Simulation summary

At the r2SCAN+DMFT at 600 K with a fixed double counting level, rhombohedral intermetallic La2Fe2Co15 [R-3m] shows a magnetic-ion PDOS normalized to the total DOS at the poorer DMFT gap edge (0 when the gap is absent or determined by a wide band) of 0.00 %. According to DFT (r2SCAN), a (100) slab of tetragonal Ba3Bi2O6 (barium bismuth oxide) [I4/mmm] has an E_surf of 0.37 J/m2. At the r2SCAN+D4 level, H2S3 [Fdd2] shows a density of 1.74 g cm⁻³ and an E_compound − E_competing phases of 57 meV atom⁻¹. According to rev-vdW-DF2, Sc5SbTe5 [C2/m] has a total magnetic moment per atom of 0.00 μB per atom. According to DFT (r2SCAN), layered perovskite Ca2Nb2O7 [P21] has a density of 4.49 g cm⁻³, an E_compound − E_competing phases of -20 meV atom⁻¹ and an E_coh per atom of 6.56 eV atom⁻¹. When it is measured, the density is 4.39 g/cm³. At the hybrid DFT (HSE06) level, rhombohedral LiYS2 (lithium yttrium sulfide) [R-3m] shows a computed smallest direct gap of 3.98 eV. According to hybrid DFT (HSE06), hexagonal NaAlPH [P63mc] has a computed smallest direct gap of 3.79 eV. At the revTPSS level, hexagonal intermetallic Sc2Al [P63/mmc] shows a density of 3.09 g cm⁻³ and a DOS at the Fermi level of 1.29 per eV per atom.